DFT results

Q: What does harmonic transition-state theory on optB88-vdW//rev-vdW-DF2 give for the reaction Ru(Me-amd)2(CO)* → Ru(Me-amd)(CO)* + Me-amd* on Ru(10-11) (Me-amd: N,N'-dimethylacetamidinate) (remark: the same calculation in rev-vdW-DF2 missed its lab check on barriers)?
A: The 200 °C forward rate constant, log10(k/s⁻¹) is 8.1, the 300 °C forward rate constant, log10(k/s⁻¹) is 9.2 and the 400 °C forward rate constant, log10(k/s⁻¹) is 9.9.

Task: estimate the harmonic transition-state theory on rev-vdW-DF2 result for the reaction Mo(CH3C(CH2)(CH3)N)((CH3)3CN)(N(CH3)2)2* → Mo((CH3)3CN)(N(CH3)2)2* + CH3C(CH2)(CH3)N* on Mo(110) (remark: this method missed its lab check on barriers; only an estimate, as no saddle converged).
Answer: 200 °C forward rate constant, log10(k/s⁻¹) 4.1, 300 °C forward rate constant, log10(k/s⁻¹) 5.9, 400 °C forward rate constant, log10(k/s⁻¹) 7.1 and base-10 logarithm of the per-site reverse rate constant in s⁻¹ at 300 °C and unit coverages -8.5